DFT results

When a 4-atom Sn cluster on Ir(111) (lowest flat-lying form) is calculated with r²SCAN+rVV10, the shortest Sn-Sn distance within the cluster is 3.18 Å, the shortest distance to a surface Ir atom is 2.64 Å, the net Bader charge on the cluster is 2.27 e, the net Hirshfeld spin moment on the cluster is 0.0 μB and the adhesion energy against the free cluster frozen in this shape (positive if bound) is 14.95 eV.